## Ti substituting for Al at the coincidence interface of Al3Sc(111) with N-terminated WC-type TaN(0001), one solute atom per 0.87 nm², matched at 1:4 surface cells, rotated by 0°, TaN strained by -1.6% and -1.6%
DFT-r2SCAN results
remark: not checked against measurements; an idealized interface, with no sites tried inside the TaN; a lower, rearranged form isn't counted; may not be fully relaxed; the conductor would break within itself first; the fracture surfaces are metastable
free-surface segregation energy from a substitutional site in bulk Al3Sc (negative if bound) (solute on the Al3Sc fracture surface): 0.02 eV

## substitutional W on the Al site at the Al$_{3}$Sc(111)/Ti(0001) coincidence interface, solute coverage 1 atom per 0.87 nm², 1:4 coincidence cell, 0° rotation, Ti strained -1.6% and -1.6%
DFT-r2SCAN results
remark: not checked against measurements; an idealized interface, with no sites tried inside the Ti; the conductor would break within itself first
free-surface segregation energy from a substitutional site in bulk Al3Sc (negative if bound) (solute on the Al3Sc fracture surface): 0.06 eV